Computed values

## ZrSiO4 (Cmmm)
HSE06 results
computed minimum direct energy gap: 3.033 eV

## stannite Cu2HgSiTe4, at a pressure of 2 GPa
r2SCAN0 results
computed minimum direct energy gap: 1.720 eV

## LuInCl6 (C2/c)
r2SCAN+D3(BJ) results
computed minimum direct energy gap: 4.187 eV

## MgBi2O4 (C2/m), at a pressure of 6 GPa
PBEsol results
computed minimum direct energy gap: 2.080 eV

## In2GaAl5N8 (Cm)
LDA results
computed minimum direct energy gap: 2.190 eV

## GaB4As3PSb (P1), +2% (100) biaxial strain, out-of-plane dimension fixed
BLYP results
computed minimum direct energy gap: 2.054 eV

## AuCl3 (P21/c), at 4 GPa
GW (G0W0 from r2SCAN) results
computed minimum direct energy gap: 2.863 eV

## PbIn2SnO6 (R-3), at a pressure of 3 GPa
HSE06 results
computed minimum direct energy gap: 3.092 eV

## SrMoS4 (I41/amd), +4.5% (001) biaxial strain, out-of-plane dimension fixed
r2SCAN results
computed minimum direct energy gap: 1.470 eV

## Sn2MgO3 (Pmn21), -1% biaxial strain in the (001) plane
r2SCANh results
computed minimum direct energy gap: 2.170 eV
median photon energy of the optical transitions: 4.905 eV

## KGeP (P63mc)
GW (G0W0 from HSE06) results
computed minimum direct energy gap: 1.961 eV

## Cd2PtO4 (Cmmm)
PBE0-1/3 results
remark: doubtful
computed minimum direct energy gap: 3.536 eV